Compound & Symmetry & Case & Method & Absolute Seebeck coefficient S(T = 900 K) at doping level N = 1e+18 cm⁻³ [μV K⁻¹] & Absolute Seebeck coefficient S(T = 900 K) at doping level N = 1e+19 cm⁻³ [μV K⁻¹] & Absolute Seebeck coefficient S(T = 900 K) at doping level N = 1e+20 cm⁻³ [μV K⁻¹] & Absolute Seebeck coefficient S(T = 900 K) at doping level N = 1e+21 cm⁻³ [μV K⁻¹] \\
\hline
ZnInGaO$_{4}$ & Cmcm & holes & HSE06 with spin–orbit coupling & 820 & 621 & 423 & 226 \\